Computed values

1. InGaAl2O6 (space group Cm), -2% biaxial strain in the (010) plane: SevenNet-0 (machine-learned potential) wavenumber of the lowest-lying optical phonon at the Brillouin zone centre (negative if imaginary) 90.73 cm-1
2. tetragonal rutile vanadium dioxide: DFT (LDA) wavenumber of the lowest-lying optical phonon at the Brillouin zone centre (negative if imaginary) -144.5 cm-1